Within r2SCAN+D3(BJ), P substituting for Se (site 3 of 5) in TiSn4S5Se5 [P3m1] (1 in 15) is found to have an a-axis length of 3.691 Å, a c lattice constant of 29.97 Å, an average bond length at the dopant site (3 nearest neighbors) of 2.589 Å and an atomic volume change ΔΩ/Ω_0 of -1.194 %.
Sb2SeTe2 [P-1, no. 2] was studied in rev-vdW-DF2, where its a-axis length equals 4.230 Å, its b-axis length equals 7.323 Å and its c lattice constant equals 10.28 Å.
HfZr4In [P2/m, no. 10] was studied in r2SCAN, where its a-axis length equals 4.458 Å, its b-axis length equals 4.413 Å, its c lattice constant equals 7.245 Å, its density ρ equals 8.060 g/cm³, its avg. NN distance r_NN equals 3.136 Å and its average distance between Hf and its 12 nearest neighbours equals 3.163 Å.
An indium substitutional on calcium in SrCa2O3 [P-3m1, no. 164] (1 in 8) was studied in r2SCAN, where its a-axis length equals 3.496 Å, its c lattice constant equals 8.564 Å, its average bond length at the dopant site (6 nearest neighbors) equals 2.493 Å and its atomic volume change ΔΩ/Ω_0 equals 0.831 %.
A (10-11) film of Ta7Cr6 (about 8 Å thick) was studied in PBEsol, where its a-axis length equals 4.914 Å, its b-axis length equals 18.71 Å, its avg. NN distance r_NN equals 2.481 Å and its distance between the outermost atomic planes equals 7.443 Å.
Within r2SCAN, a strontium substitutional on yttrium (next to 12 Ni and 4 Y) in Y3Ni8Ag [R3m, no. 160] (1 in 9) is found to have an a-axis length of 4.968 Å, a c lattice constant of 24.53 Å, an average bond length at the dopant site (16 nearest neighbors) of 3.021 Å and an atomic volume change ΔΩ/Ω_0 of 0.682 %.
In4Al2N3P3 [Cm] was studied in r2SCAN, where its a-axis length equals 6.422 Å, its b-axis length equals 11.13 Å and its c lattice constant equals 6.161 Å.
tungsten trisulfide [Pm-3m, no. 221] was studied in r2SCAN, where its a-axis length equals 4.661 Å, its density ρ equals 4.591 g/cm³, its avg. NN distance r_NN equals 2.331 Å and its average distance between S and its 2 nearest neighbours equals 2.331 Å.
GaPOS3 [P1, no. 1] was studied in HSE06, where its a-axis length equals 5.316 Å, its b-axis length equals 5.639 Å and its c lattice constant equals 5.729 Å.
InGa2AsSb2 [Pm, no. 6] was studied in r2SCAN, where its a-axis length equals 7.509 Å, its b-axis length equals 4.330 Å and its c lattice constant equals 10.61 Å.
Within PBEsol, ordered Cd0.25Hg0.75S0.75Se0.25 [P1, no. 1] is found to have an a-axis length of 4.199 Å, a b-axis length of 7.276 Å, a c lattice constant of 8.044 Å, a density ρ of 7.048 g/cm³, an avg. NN distance r_NN of 2.555 Å and an average distance between Hg and its 4 nearest neighbours of 2.578 Å.
Within r2SCAN, a titanium substitutional on niobium in Nb2V3Al [P63/mmc, no. 194] (1 in 12) is found to have an a-axis length of 4.909 Å, a c lattice constant of 8.721 Å, an average bond length at the dopant site (16 nearest neighbors) of 2.995 Å and an atomic volume change ΔΩ/Ω_0 of -0.083 %.